DFT results

According to r²SCAN+U, schafarzikite-type MnSb2O4(2 1 0) (terminated by a half-occupied layer of Mn, with SbO2 beneath) has a μ_loc (topmost Mn atoms) of 3.87 Bohr magnetons.

According to r2SCAN, wilkmanite (Ni3Se4) has a shortest Ni–Se bond length of 2.40 Å.